First-principles data

* tetragonal CuFeF$_{4}$ (I4/mcm, tetragonal): r2SCAN largest atom-resolved magnetic moment 3.71 μ_B, magnetization 0.00 T, spin polarization ratio at the Fermi energy (absolute value) 0.0 %
* Ca2Ni3F12 (P312): r²SCAN+U (remark: the magnetic order is undecided) largest atom-resolved magnetic moment 1.75 μ_B, magnetization 0.21 T, energy of the lowest non-ferromagnetic order relative to the ferromagnetic state 0.0 meV per magnetic atom
* orthorhombic CoPd (Pnma, orthorhombic): PBE largest atom-resolved magnetic moment 2.01 μ_B, magnetization 0.99 T, spin polarization ratio at the Fermi energy (absolute value) 74 %, energy of the lowest non-ferromagnetic order relative to the ferromagnetic state 158 meV per magnetic atom [measured: CoPd (phase not stated): ordered moment 1.97 μB (for Co, neutron diffraction), saturation moment per atom 1.16 μB]
* NaLa3V4O12 (P1): r²SCAN+U largest atom-resolved magnetic moment 1.36 μ_B, magnetization 0.00 T, energy of the lowest non-ferromagnetic order relative to the ferromagnetic state -3 meV per magnetic atom
* AgRuF7 (P21/m): r²SCAN+rVV10 largest atom-resolved magnetic moment 1.55 μ_B, magnetization 0.00 T, energy of the lowest non-ferromagnetic order relative to the ferromagnetic state -47 meV per magnetic atom
* V4AsCl5 (C2/m): r2SCAN largest atom-resolved magnetic moment 2.44 μ_B, magnetization 0.00 T, energy of the lowest non-ferromagnetic order relative to the ferromagnetic state -120 meV per magnetic atom
* triclinic MnRuF$_{6}$ (P$\bar{1}$, triclinic): r2SCAN largest atom-resolved magnetic moment 4.00 μ_B, magnetization 0.34 T
* cubic ZrMnCoRh (F$\bar{4}$3m, cubic): r2SCAN largest atom-resolved magnetic moment 3.88 μ_B, magnetization 0.98 T, spin polarization ratio at the Fermi energy (absolute value) 60 %, energy of the lowest non-ferromagnetic order relative to the ferromagnetic state 131.2 meV per magnetic atom